[DFT (r2SCAN)] tetragonal Ni2Pd2SnSi (space group P4mm): electrons per atom (filled shells, Sn 5p) = 2.8, band centre from the Fermi level (filled shells, Sn 5p) = -4.34 eV, electrons per atom (filled shells, Si 3p) = 2.9, band centre from the Fermi level (filled shells, Si 3p) = -4.97 eV
[hybrid DFT (HSE06)] monoclinic Sc2HfTiN4 (space group P2/m): calculated band gap = 0.00 eV
[r2SCAN + SOC] tetragonal Rb2MnF5 (space group P4/mmm): magnetic anisotropy constant = 0.72 MJ/m³, magnetic anisotropy energy = 0.68 meV per magnetic atom
[DFT (r2SCAN)] trigonal PbB12H12 (space group P31c): electrons per atom (filled shells, Pb 6s) = 1.9, band centre from the valence band top (filled shells, Pb 6s) = -5.41 eV, electrons per atom (filled shells, Pb 6p) = 0.8, band centre from the valence band top (filled shells, Pb 6p) = -3.41 eV, electrons per atom (filled shells, B 2p) = 2.4, band centre from the valence band top (filled shells, B 2p) = -2.55 eV
[DFT (r2SCAN)] trigonal CaAu2ZnAl2 (space group P-3m1): permittivity at 633 nm (ε1) = -2.0, permittivity at 633 nm (ε2) = 24
[DFT (r2SCAN)] Sc3GeN (space group P4/mbm): quadrupole coupling size (N) = 0.330 MHz, highest NQR line (N) = 0.248 MHz
[DFT (r2SCAN)] BaSnF4 (space group Amm2): hole mass (along c) = 1.5 m_e, hole mass (along b) = 1.6 m_e, hole mass (along a) = 11 m_e
[DFT (r2SCAN)] monoclinic Ca2PtAu (space group P21/m): mean Bader basin volume (Ca) = 14.1 Å³, mean Bader basin volume (Pt) = 34.4 Å³, mean Bader basin volume (Au) = 33.0 Å³
[r2SCAN+rVV10] monoclinic Rb2CePmS4 (space group P2/m): mean electron mass = 0.76 electron masses
[DFT (r2SCAN)] tetragonal BaPtSi3 (space group I4mm): field gradient Vzz (Ba) = 3.58 ×10²¹ V/m², field gradient's asymmetry (Ba) = 0.00, quadrupole coupling size (Ba) = 20.4 MHz, highest NQR line (Ba) = 10.2 MHz
[DFT (r2SCAN)] tetragonal Y2MgPt3Ga4 (space group P-4m2): plasma frequency = 4.87 eV, rms Fermi velocity = 5.92 ×10⁵ m/s, resistivity times mean free path = 12.9 ×10⁻¹⁶ Ω m², lowest plasma frequency = 2.72 eV, highest plasma frequency = 5.65 eV, resistivity times mean free path along best axis = 9.67 ×10⁻¹⁶ Ω m²
[DFT (r2SCAN)] Pt12CuSn3 (space group P4/mmm): plasma frequency = 2.95 eV, rms Fermi velocity = 2.83 ×10⁵ m/s, resistivity times mean free path = 17.7 ×10⁻¹⁶ Ω m², lowest plasma frequency = 1.65 eV, highest plasma frequency = 3.42 eV, resistivity times mean free path along best axis = 13.7 ×10⁻¹⁶ Ω m²
[DFT (r2SCAN)] tetragonal MgZr2Ti (space group P4/mmm): nearest neighbours (Zr–Ti) = 3.00 Å, nearest neighbours (Mg–Mg) = 3.04 Å
[DFT (r2SCAN)] tetragonal LaYMn4Si4 (space group P4/mmm): energy of formation = -0.63 eV per atom
[r2SCAN+rVV10] orthorhombic C8H7N3S2 (space group P212121): distance to the next valence band = 0.00 eV
[r2SCAN+rVV10 shifted to the HSE06 gap] rhombohedral NaGdTe2 (space group R-3m): refractive index at 589 nm (across c) = 3.18, refractive index at 589 nm (along c) = 2.80
[hybrid DFT (HSE06)] DyPSe4 (space group P-1) (remark: 4f levels left out): calculated least direct gap = 2.04 eV
[DFT (r2SCAN)] tetragonal Sc5CoRh4 (space group P4/mmm): plasma frequency = 3.16 eV, rms Fermi velocity = 4.99 ×10⁵ m/s, resistivity times mean free path = 26.6 ×10⁻¹⁶ Ω m², lowest plasma frequency = 2.23 eV, highest plasma frequency = 3.54 eV, resistivity times mean free path along best axis = 21.2 ×10⁻¹⁶ Ω m²
[DFT (r2SCAN)] orthorhombic YMn2C2 (space group Fddd): net moment = 0.00 μB per atom
[DFT (r2SCAN)] tetragonal MnGaAl2 (space group I4/mmm): elastic constant (C11) = 167 GPa, elastic constant (C12) = 72.4 GPa, elastic constant (C13) = 29.5 GPa, elastic constant (C33) = 182 GPa, elastic constant (C44) = 44.4 GPa, elastic constant (C66) = 62.3 GPa
[DFT (r2SCAN)] La2Rh7 (space group R-3m): permittivity at 633 nm (ε1) = -11, permittivity at 633 nm (ε2) = 28
[DFT (r2SCAN)] Nb4SnC2Sb (space group P-6m2), 121Sb Mössbauer spectrum: isomer shift against InSb (Sb) = 0.55 mm/s, quadrupole coupling (Sb) = 7.51 mm/s, field gradient Vzz (Sb) = -17.1 ×10²¹ V/m², field gradient's asymmetry (Sb) = 0.00
[r2SCAN+rVV10] HgCdS2 (space group R-3m): mean electron mass = 0.23 electron masses
[DFT (r2SCAN)] orthorhombic MnPd2 (space group Pnma): states at the Fermi level = 0.20 per eV per atom